First-principles data

When the (010) surface of Ir3Zn2Ga (space group Cmmm) (6.4 Å film) is calculated with r2SCAN, the electronic density of states near the Fermi level (within about 0.2 eV) is 0.637 states/eV per atom.
When PdPtCo2Ge2 (space group P4mm) is calculated with WC, the electronic density of states near the Fermi level (within about 0.4 eV) is 0.990 states/eV per atom, the spin polarization around the Fermi energy is -44.55 % and the largest local magnetic moment (spin contribution) is 0.555 μ_B.
We ran HSE12s on the (110) surface of RuAl8 (space group I4/mmm) (11.9 Å film) and found that its computed energy gap is 0.00 eV.
We ran HSE06 on a neutral Ga vacancy (V_{Ga}) (site 2 of 4) in monoclinic Ga4Al3N5P2 (space group Cm, monoclinic) (28 atoms per supercell) (remark: doubtful: the moment doesn't fit the electron count, so bands are partly filled on this k-mesh) and found that its computed HOMO-LUMO gap is 0.000 eV, its total spin moment per cell is 2 μ_B and its largest local magnetic moment (spin contribution) is 0.549 μ_B.
When the (11-20) face of trigonal La6RhCo2 (space group P-31m, trigonal) (d_slab = 7.0 Å) is calculated with HSE06, the workfunction is 2.59 eV.
We ran r2SCAN on the (10-10) surface of UHg2 (space group P6/mmm) (4.4 Å film) and found that its workfunction is 4.11 eV.
When a Ge atom occupying a Ga lattice site (Ge_{Ga}) (site 3 of 4) in orthorhombic Ga7AlSb8 (space group Amm2, orthorhombic) (1 in every 14 substituted) is calculated with r2SCAN (remark: doubtful), the energy of substitution is 1.08 eV.
We ran r2SCAN on RuPt2Ni2Al5 (space group P4mm) and found that its a-axis length is 3.002 Å, its c-axis lattice parameter is 14.56 Å, its mass per unit volume is 9.410 g/cm3, its mean NN distance is 2.542 Å and its closest atom–atom distance is 2.505 Å.
We ran r2SCAN on Pt substituting for Ni (4-fold site) in Y2Ni3MnGe4 (space group C222) (1 in 9) (remark: not the ground state) and found that its electronic density of states near the Fermi level (within about 0.4 eV) is 0.439 states/eV per atom, its spin polarization around the Fermi energy is -0.87 %, its total spin moment per cell is 11.06 μ_B and its largest local magnetic moment (spin contribution) is 3.750 μ_B.
We ran PBEsol on the (110) face of tetragonal Mg5Rh4In (space group P4/mmm, tetragonal) (d_slab = 6.6 Å) and found that its computed energy gap is 0.00 eV.
When the (100) surface of Nb2In5 (space group P4/mbm) (5.0 Å film) is calculated with r2SCAN, the electronic density of states near the Fermi level (within about 0.2 eV) is 0.727 states/eV per atom.
We ran HSE06 on the (100) face of tetragonal HfPt8 (space group I4/mmm, tetragonal) (d_slab = 8.4 Å) (remark: doubtful: it includes the strain energy of another functional's geometry) and found that its surface energy per unit area is 2.23 J/m^2.
We ran HSE06 on Cu substituting for Ga in Ga2S2Te (space group I41md) (1 in 16) and found that its computed width of the largest electronic gap close to EF is 2.310 eV, its computed HOMO-LUMO gap is 0.510 eV, its total spin moment per cell is 2 μ_B and its largest local magnetic moment (spin contribution) is 0.450 μ_B.
When a Pd atom occupying an Al lattice site (Pd_{Al}) in hexagonal aluminum diboride (space group P6/mmm, hexagonal) (1 in every 24 substituted) is calculated with HSE06, the electronic density of states near the Fermi level (within about 0.4 eV) is 0.115 states/eV per atom.
When a neutral S vacancy (V_{S}) (site 1 of 2) in tetragonal La5AgS8 (space group I-4, tetragonal) (28 atoms per supercell) is calculated with r2SCAN, the mean outward NN displacement Δr around the defect is -0.222 Å and the largest host-atom relaxation distance is 1.730 Å.
We ran r2SCAN+D3(BJ)-ATM on a neutral Se interstitial in Mo2Re2S7Se (space group Pm) (24-atom cell) (remark: doubtful: the cells may differ in a second way, such as a distortion that only some of them made, so their differences needn't come from the stated change) and found that its electronic density of states near the Fermi level (within about 0.4 eV) is 0.332 states/eV per atom.
When a neutral Zn vacancy (8-fold site) in Sr3Zn8Ga3 (space group P-1) (28-atom cell, from the pure elements) is calculated with r2SCAN+rVV10 (remark: doubtful: a label or description may not fit the structure that was computed), the E_form is 0.94 eV.
We ran WC on the (10-11) surface of Ba3Sr2In4 (space group P-3m1) (13.8 Å film) and found that its electronic density of states near the Fermi level (within about 0.2 eV) is 0.670 states/eV per atom.
We ran vdW-DF2 on an As atom occupying a S lattice site (As_{S}) (next to 3 Re) in rhombohedral Re3SnS4Te4 (space group R3m, rhombohedral) (1 in every 16 substituted) (remark: doubtful: it includes the strain energy of another functional's geometry) and found that its energy of substitution is 0.98 eV.
When a neutral Si interstitial in Sn2Si9C (space group P3m1) (36-atom cell) is calculated with r2SCAN, the largest host-atom relaxation distance is 1.495 Å.
We ran HSE06 on the (110) face of cubic MgAgP (space group F-43m, cubic) (d_slab = 6.4 Å) and found that its surface energy per unit area is 0.75 J/m^2.
We ran MS0 on the (11-20) face of rhombohedral BaNiCu2 (space group R3m, rhombohedral) (d_slab = 8.3 Å) and found that its electronic density of states near the Fermi level (within about 0.2 eV) is 0.521 states/eV per atom.
When the (101) face of tetragonal LuPb2 (space group I4/mmm, tetragonal) (d_slab = 7.3 Å) is calculated with r2SCAN+rVV10+SOC, the surface energy per unit area is 0.82 J/m^2.
When a neutral O interstitial (O_{i}) in rhombohedral SrAsH (space group R3m, rhombohedral) (48 atoms per supercell) is calculated with r2SCANh, the computed width of the largest electronic gap close to EF is 1.519 eV and the computed HOMO-LUMO gap is 1.519 eV.